Compound	Symmetry	Theory	Result
Na$_3$TaSe$_3$S	Cm, monoclinic	DFT (PBEsol)	hole effective mass (harmonic mean over directions) 1.817 m0; G$_{VRH}$ 4.18 GPa; Hill Young's modulus E$_H$ 11.73 GPa; max. Γ phonon freq. (computed cell) 411.4 cm⁻¹; E$_{mix}$ (ref. Na$_3$TaS$_4$ and Na$_3$TaSe$_4$, both I$\bar{4}$2m) -0.491 meV per atom; Poisson's ratio (Voigt–Reuss–Hill average) 0.405
SrMg3Pd2	P6/mmm	OFR2	density of states within about 0.2 eV of the Fermi energy 0.424 states/eV per atom